isolated neutral Rb–Zr atom pair, lowest state found, E(AB) − E(A) − E(B); scalar-relativistic PBE0 (remark: not checked against measurements); interaction energy (0.3 Å apart): 9293.8 eV; interaction energy (0.35 Å apart): 6195.7 eV; interaction energy (0.4 Å apart): 4333.5 eV; interaction energy (0.45 Å apart): 3169.4 eV; interaction energy (0.5 Å apart): 2283.2 eV; interaction energy (0.6 Å apart): 1234.6 eV
isolated neutral H–Ba atom pair, lowest state found, E(AB) − E(A) − E(B); scalar-relativistic MP2 (remark: not checked against measurements); interaction energy (0.05 Å apart): 10382.6 eV; interaction energy (0.07 Å apart): 6479.2 eV; interaction energy (0.1 Å apart): 3762.5 eV; interaction energy (0.125 Å apart): 2613.7 eV; interaction energy (0.2 Å apart): 1155.4 eV; interaction energy (0.35 Å apart): 353.7 eV
isolated neutral He–Rh atom pair, lowest state found, E(AB) − E(A) − E(B); scalar-relativistic ωB97M-V (remark: not checked against measurements); interaction energy (0.07 Å apart): 10564.8 eV; interaction energy (0.1 Å apart): 6144.0 eV; interaction energy (0.125 Å apart): 4239.2 eV; interaction energy (0.15 Å apart): 3070.2 eV; interaction energy (0.2 Å apart): 1799.7 eV; interaction energy (0.25 Å apart): 1169.4 eV
isolated neutral O–Au atom pair, lowest state found, E(AB) − E(A) − E(B); scalar-relativistic Hartree-Fock (remark: not checked against measurements); interaction energy (1.8 Å apart): 0.396 eV